Simulation summary

AgNaIn2S4 (silver sodium indium sulfide) in I-42m; DFT-HSE06; ΔH_f -0.75 eV/atom
C38H22 in P2_1/c; TASK (remark: doubtful: the result may have an error that comes from the set-up or the analysis); conduction-band effective mass 3.80 m_0
KHgH3 (potassium mercury hydride) in Pm-3m; DFT-PBEsol; K_0 48 GPa
Ti7C2N5 in C2/m, under 12 GPa; DFT-PBEsol; density of states within about 0.4 eV of the Fermi energy 0.347 states/eV per atom